Relaxed structures from a DFT study of an O vacancy holding one H in amorphous In-Al-Zn oxide (In:Al:Zn = 3:1:2)

They can include metastable forms and reference structures, such as a clean host or a free molecule. Learned potentials proposed many of the starting structures, and made any amorphous part.

A periodic cell (Al11HIn33O87Zn22, charge +1), relaxed in HSE06:
154
Lattice="12.5722 0 0 0 12.5722 0 0 0 12.5722" pbc="T T T"
O 3.047 9.74 0.029
In 7.816 8.561 0.103
In 10.322 0.68 0.179
In 6.259 4.043 0.314
O 5.934 6.158 0.328
In 4.844 10.717 0.279
O 8.383 12.346 0.501
O 4.772 0.263 0.712
O 8.394 4.061 0.681
Al 4.31 6.597 0.749
O 11.116 5.88 0.923
O 1.227 11.877 0.936
Zn 0.682 2.918 0.999
Zn 9.071 6.035 1.084
O 6.414 9.713 1.12
O 2.546 2.098 1.187
O 11.53 2.061 1.198
Zn 11.96 7.592 1.317
O 1.323 7.663 1.296
In 6.819 0.939 1.378
O 3.293 5.271 1.352
Zn 9.312 10.855 1.657
O 11.203 9.292 1.784
In 2.898 0.086 1.863
O 10.901 12.024 1.913
O 5.677 2.815 1.999
Zn 2.81 9.167 2.043
Zn 3.698 3.432 2.087
O 4.221 7.71 2.132
O 8.323 7.848 2.07
Zn 1.709 6.021 2.2
In 0.029 10.765 2.236
O 3.959 10.824 2.33
O 0.768 4.346 2.551
O 8.768 1.279 2.681
In 8.806 3.331 2.654
In 6.207 8.417 2.697
In 11.419 5.06 2.978
O 9.304 5.369 2.987
In 11.15 1.172 3.098
O 11.688 7.089 3.376
In 10.029 8.51 3.359
O 1.41 9.605 3.355
O 6.317 0.359 3.452
O 8.743 10.467 3.493
O 10.703 3.149 3.673
O 6.106 6.62 3.722
O 2.994 0.357 3.896
O 3.688 4.077 3.891
Zn 5.841 2.516 3.981
In 4.17 6.119 4.042
In 4.881 11.505 4.039
O 0.161 12.185 3.989
O 7.441 3.71 4.166
O 2.114 6.464 4.154
O 5.949 9.665 4.347
In 7.827 5.824 4.438
In 0.663 8.022 4.395
In 8.222 12.48 4.356
O 0.678 2.225 4.643
Al 1.466 0.638 4.72
In 1.74 4.109 4.678
O 11.292 9.662 4.83
O 10.364 0.146 4.924
O 8.913 7.61 4.927
Al 11.562 11.403 5.103
In 7.853 9.402 5.222
Zn 11.636 3.116 5.434
O 12.49 4.889 5.471
O 5.218 2.453 5.783
Zn 8.259 3.301 5.93
O 7.842 1.365 6.007
O 4.655 5.587 6.041
O 8.005 11.224 6.135
O 4.996 11.682 6.115
O 12.386 7.679 6.281
O 1.675 0.307 6.405
Al 4.463 3.874 6.522
O 7.866 5.202 6.478
Zn 9.763 1.064 6.567
O 10.162 2.976 6.61
O 2.706 3.621 6.553
O 6.968 8.123 6.742
Al 11.466 9.221 6.744
O 12.048 11.036 6.728
Al 12.167 5.992 6.802
Zn 5.673 9.997 6.949
Zn 3.219 11.826 6.923
In 5.932 0.92 7.039
In 8.822 7.128 7.223
O 4.206 8.706 7.232
O 9.744 9.091 7.218
Zn 2.258 1.923 7.263
In 5.356 7.001 7.315
O 10.521 5.888 7.437
O 3.963 0.731 7.995
O 2.298 10.504 7.995
O 5.407 3.877 8.066
In 8.716 10.823 8.073
Al 0.583 10.871 8.106
O 9.912 0.226 8.247
Zn 7.244 4.604 8.351
O 0.394 5.628 8.36
O 12.384 9.285 8.354
In 10.435 4.066 8.486
O 6.725 10.315 8.527
Al 3.369 9.284 8.671
O 6.846 0.711 8.879
O 11.933 2.751 9.035
O 8.561 3.3 8.993
O 8.001 6.365 9.046
Zn 8.573 1.346 9.152
O 2.057 2.155 9.229
O 4.99 6.535 9.325
O 0.427 12.081 9.339
In 0.126 7.521 9.386
O 2.433 7.971 9.466
In 11.402 0.793 9.647
Al 3.248 0.952 9.557
In 1.025 3.916 9.595
O 2.899 4.893 9.94
In 4.75 3.757 9.99
Al 3.379 6.589 10.021
Al 5.826 9.962 9.972
O 9.281 10.861 10.012
O 10.797 7.939 10.165
Zn 9.565 6.555 10.335
H 3.354 11.336 10.423
O 4.495 1.704 10.495
O 10.358 4.761 10.607
Zn 6.199 0.742 10.698
O 6.698 4.444 10.73
In 6.615 6.577 10.742
O 2.87 12.151 10.671
O 9.719 1.62 10.905
O 6.496 8.646 10.963
In 10.798 9.838 10.974
In 8.689 3.455 11.195
O 0.678 6.6 11.153
O 6.109 11.329 11.156
O 0.292 9.619 11.36
In 0.954 11.56 11.446
O 11.491 12.136 11.447
Zn 8.113 11.277 11.469
O 0.833 3.911 11.809
Zn 11.904 5.284 11.819
O 3.492 6.866 11.77
O 8.449 6.743 11.921
In 1.794 8.239 11.907
O 6.918 2.014 12.073
O 4.305 3.768 12.07
Zn 2.564 4.767 12.077
Zn 4.045 1.86 12.401
O 9.311 9.928 12.474
